Bi2Te3 [Fdd2], -2% biaxial strain in the (100) plane by GGA-PBEsol → maximum first-shell Bi–neighbour separation r_max 3.296 Å, lattice strain Δd/d_0 of the (100) planes 1.889 %
Ag2InBi3 [Amm2, #38], +1.5% (001) biaxial strain by r²SCAN → maximum first-shell Bi–neighbour separation r_max 3.589 Å
InAl2B2BiSb4 [Imm2, #44] by r²SCAN → maximum first-shell Bi–neighbour separation r_max 2.822 Å
Bi2SbS4 [Imma, #74], uniaxial strain ε = +2% along [100] by r²SCAN → maximum first-shell Bi–neighbour separation r_max 2.893 Å
Rb2LaBiS4 [P2/m], at 2 GPa by HSE → maximum first-shell Bi–neighbour separation r_max 2.842 Å, volumetric strain -4.347 %
Ge2Bi2Te5 [Cm, #8], +0.8% (100) biaxial strain by HSE → maximum first-shell Bi–neighbour separation r_max 3.420 Å, lattice strain Δd/d_0 of the (100) planes -0.327 %
La3LuBiSb3 [Amm2, #38] by r²SCAN → maximum first-shell Bi–neighbour separation r_max 3.333 Å
CuBiO2 [P21/m, #11], -1.5% (001) biaxial strain by GGA-PBEsol → maximum first-shell Bi–neighbour separation r_max 2.669 Å, lattice strain Δd/d_0 of the (001) planes 2.064 %
In7GaAs4Bi4 [Pm], +0.5% uniaxial strain along [010] by r²SCAN → maximum first-shell Bi–neighbour separation r_max 2.932 Å, average lateral strain -0.142 %
KBa2BiO5 [Immm, #71], -1.5% (010) biaxial strain by HSE → maximum first-shell Bi–neighbour separation r_max 2.104 Å, lattice strain Δd/d_0 of the (010) planes 1.211 %
ScBiO3 [Cc], -0.75% uniaxial strain along [001] by GGA-PBEsol → maximum first-shell Bi–neighbour separation r_max 2.457 Å, average lateral strain 0.232 %
AuBiOS [Cmme] by r²SCAN → maximum first-shell Bi–neighbour separation r_max 2.349 Å
Bi2WO6 [C2/m, #12], -2% (100) biaxial strain by r²SCAN → maximum first-shell Bi–neighbour separation r_max 2.671 Å, lattice strain Δd/d_0 of the (100) planes 2.201 %
low-temperature monoclinic BaBiO3 [P21/c, #14], +3% (001) biaxial strain by r²SCAN → maximum first-shell Bi–neighbour separation r_max 2.377 Å, lattice strain Δd/d_0 of the (001) planes -1.880 %
Pb4Bi4Se5Te5 [Pm, #6], +1.6% (001) biaxial strain by r2SCAN+rVV10 → maximum first-shell Bi–neighbour separation r_max 3.303 Å, lattice strain Δd/d_0 of the (001) planes -1.842 %
Bi2AsSe2 [C2/m, #12], P = 2 GPa by r2SCAN+D3(BJ) → maximum first-shell Bi–neighbour separation r_max 3.040 Å, volumetric strain -4.782 %
Sc8BiSbTe6 [Fmm2, #42], uniaxial strain ε = +2% along [010] by r²SCAN → maximum first-shell Bi–neighbour separation r_max 2.981 Å, average lateral strain -0.798 %
Zr3Bi2Sb [Cmcm] by r²SCAN → maximum first-shell Bi–neighbour separation r_max 3.354 Å
Ba2BiTaO6 [Pmm2, #25] by GGA-PBEsol → maximum first-shell Bi–neighbour separation r_max 2.406 Å
Ba2ZnAsBi [P21/m, #11], -1% (010) biaxial strain by HSE → maximum first-shell Bi–neighbour separation r_max 2.798 Å, lattice strain Δd/d_0 of the (010) planes 0.496 %
Bi-IV [Cmce, #64] by GGA-PBEsol → maximum first-shell Bi–neighbour separation r_max 3.704 Å
BiS2 [C2/m], -0.8% uniaxial strain along [001] by r2SCAN+D3(BJ) → maximum first-shell Bi–neighbour separation r_max 3.399 Å, average lateral strain 0.112 %
In4Bi [P-3m1, #164], shear strain of +3.6% between the [0001] and [11-20] directions by r²SCAN (remark: doubtful: two programs disagree under PBEsol) → maximum first-shell Bi–neighbour separation r_max 3.478 Å
ScBi3Ru2O9 [C2/m, #12], P = 15 GPa by r²SCAN → maximum first-shell Bi–neighbour separation r_max 2.967 Å, volumetric strain -8.136 %